r2SCAN meta-GGA run on AgIn₃P₂Se₂ (P-4m2) finished: r2SCAN electronic dielectric constant = 9.09
HSE06 hybrid DFT run on Ag2MgGeS4 (I-4) finished: computed band gap = 2.46 eV
HSE06 hybrid DFT run on 6H-perovskite Ba₃MgSb₂O₉ finished: net magnetization = 0.00 μ_B/atom
r2SCAN+rVV10 run on HfTi₂N₂ (Immm) finished: elastic shear modulus = 144 GPa, Young's modulus = 354 GPa
r2SCAN meta-GGA run on Ru63Sn (Fmm2) finished: bulk modulus B0 = 332 GPa
r2SCAN+rVV10 run on Cd2Pb2Sb3 (C2/m) finished: elastic shear modulus = 20 GPa, Young's modulus = 52 GPa
r2SCAN meta-GGA run on Ru₂FeSi (Fm-3m) finished: elastic shear modulus = 137 GPa, Young's modulus = 352 GPa
r2SCAN+DMFT at 600 K, paramagnetic run on MnMo2Te4 (C2/m), double counting: following, kelvin: 600 finished: gap in the paramagnetic DMFT spectral function = 0.0 eV, maximum persistent local moment μ_loc (one Cartesian component, paramagnetic DMFT) = 4.60 μ_B, maximum root-mean-square z component of the instantaneous local moment in DMFT = 4.68 μ_B
r2SCAN meta-GGA run on (001) BaMn₂O₃ surface (Immm) finished: γ_surf = 0.96 J/m2
r2SCAN meta-GGA run on (110) LaIrSi₃ surface (I4mm) finished: work function = 4.01 eV
r2SCAN meta-GGA run on CoBe₃ (Fm-3m) finished: ΔEf = -0.14 eV per atom
r2SCAN+rVV10, against HSE06's band edges run on CdIn₄Sb₄Se (R3m), Asᵢ finished: donor ionization energy ΔED from the conduction band edge = 0.20 eV, acceptor energy level EA measured from the top of the valence band = 0.12 eV, depth of the defect's deepest level from the nearer band edge = 0.12 eV
r2SCAN meta-GGA run on Cu₇Al₃ (C2/m) finished: mean atomic volume = 12.2 Å^3/atom
r2SCAN meta-GGA run on (110) SnSi₂₆C₂₇ surface (F-43m) finished: IP = 5.61 eV
r2SCAN meta-GGA run on CaRh4Zn8 (I4/mmm), no spin finished: mean atomic volume = 15.5 Å^3/atom
r2SCAN meta-GGA run on Ag2CdSiS4 (I-42m) finished: net magnetization = 0.00 μ_B/atom
r2SCAN meta-GGA run on RhPt2Bi4 (C2/m) finished: mass per unit volume = 13.01 g/cc, ΔE vs. competing phases = -2 meV/atom, energy of cohesion = 3.96 eV per atom, density of states at the Fermi energy = 0.44 per eV per atom
r2SCAN, with faces that a learned potential relaxed and DFT didn't run on Cu(BF₄)F (C2/c) finished: formation energy of a 5 nm nanoparticle from MLIP-relaxed slabs (no DFT relaxation) = -2.499 eV per atom
r2SCAN meta-GGA run on Zr₂NiCu (P2₁/m) finished: elastic shear modulus = 47 GPa, Young's modulus = 127 GPa
r2SCAN+rVV10 run on Zr₄BN₂ (C2/m) finished: mean atomic volume = 14.7 Å^3/atom
r2SCAN meta-GGA run on Ag2GeTe3 (Imm2), (101) surface, slab: large finished: H adsorption energy (r2SCAN) = -0.46 eV, ΔE_CH₃* (r2SCAN) = -0.14 eV, E_ads(H) − E_ads(CH₃) (r²SCAN) = -0.32 eV
r2SCAN meta-GGA run on As₂TeSe₂ (P2₁/c) finished: elastic shear modulus = 10 GPa, Young's modulus = 24 GPa
r2SCAN meta-GGA run on Sr2MgAg2 (C2/c) finished: net magnetization = 0.00 μ_B/atom
r2SCAN+rVV10 run on Zn₂TeO₅ (C2/c) finished: net magnetization = 0.00 μ_B/atom